Simulation summary

transition-state theory on optB88-vdW//r2SCAN+rVV10 predicts that the reaction MoO2Cl2 → MoO2Cl* + Cl* at a full inhibitor layer of (dimethylamino)trimethylsilane (bound by SiMe3(NMe2) + F* → C2H6N* + SiC3H9F; 2.5 per nm²), less one molecule per cell, on amorphous HfO₂ with a surface F density of 6.7 nm⁻² (1.19 nm² cell, gas at 10 Pa) (remark: not checked against measurements; one patch of a glass that a learned potential made; the product can fall back, so it assumes a further step that takes 1 s; the slab has a lower form; with estimated vibrations) has a log10(r_net / s⁻¹) per site at 250 °C, competing reactions neglected of -5.7, a log10(r_net / s⁻¹) per site at 400 °C, competing reactions neglected of -7.3 and a log10(r_net / s⁻¹) per site at 550 °C, competing reactions neglected of -8.4.

transition-state theory on rev-vdW-DF2//r2SCAN+rVV10 gives the reaction Mn(iPr-amd)2 → Mn(iPr-amd)* + iPr-amd* (Mn(iPr-amd)2 = bis(N,N'-diisopropylacetamidinato)manganese) at a full inhibitor layer of aniline (bound by aniline → C6H6N* + ½ H2; 4.5 per nm²) on bare (100) face of TiN (1.78 nm² cell, gas at 10 Pa) (remark: not checked against measurements; a structure isn't fully relaxed; a surface atom is drawn up, over an unknown barrier; from a constrained structure, not a true saddle; the final products' energy is unknown; with estimated vibrations) a log10(r_net / s⁻¹) per site at 150 °C, competing reactions neglected of -89.9, a log10(r_net / s⁻¹) per site at 250 °C, competing reactions neglected of -73.6 and a log10(r_net / s⁻¹) per site at 350 °C, competing reactions neglected of -62.6.

transition-state theory on ωB97M-V//r2SCAN+rVV10 gives the reaction C10H23OSi* + H* → C10H24OSi at a full inhibitor layer of (dimethylamino)dimethyl(octyl)silane (bound by SiMe2(nOct)(NMe2) + H* → SiC10H23* + C2H7N; 2.8 per nm²) on amorphous SiO₂ surface bearing 4.1 OH groups per nm² (1.45 nm² cell) (remark: r2SCAN+rVV10 missed its lab check on layers' densities and losses; a higher saddle may lie on the way; an unconfirmed saddle; one patch of a glass that a learned potential made; the slab has a lower form; with estimated vibrations) an Arrhenius activation energy for the forward reaction (250 °C) of 1.76 eV, a log10 of the forward rate constant in s⁻¹ at 250 °C of -3.5 and a common logarithm of the rate coefficient for the reverse process (per second) at 250 °C of 12.6.